DFT results

1. CuAg3Si2Se6 in P1, #1, at 1.5 GPa: GGA-PBEsol (remark: without LO-TO splitting) top optical phonon 452 cm⁻¹
2. Mg2STe in P3m1, #156, -3% uniaxial strain along [0001]: PET-OMat-S (machine-learned potential) (remark: without LO-TO splitting) top optical phonon 369 cm⁻¹
3. Si4Ge3Sn in P3m1, #156: MACE-MPA-0 (machine-learned potential) (remark: without LO-TO splitting) top optical phonon 389 cm⁻¹
4. Cu2InAlSe4 in I-4, #82, +0.75% biaxial strain in the (001) plane: r²SCAN (remark: without LO-TO splitting) top optical phonon 342 cm⁻¹
5. Nb2Ag in Fmmm, on the lattice of Nb2Cu: GGA-PBEsol (remark: without LO-TO splitting) top optical phonon 259 cm⁻¹
6. Ba3LaO4 in C2/m: HSE06 (remark: without LO-TO splitting) top optical phonon 364 cm⁻¹
7. K2NiF4-type Ba2ZrO4, -4.5% biaxial strain in the (001) plane, other dimensions held: GGA-PBEsol (remark: without LO-TO splitting) top optical phonon 690 cm⁻¹
8. BaTa2As2O11 in R-3m, +2.4% biaxial strain in the (11-20) plane, other dimensions held: r²SCAN (remark: without LO-TO splitting) top optical phonon 1036 cm⁻¹